First-principles data

[PBEsol] ordered In0.5Al1.5O3 (R3): E_form = -2.7 eV/atom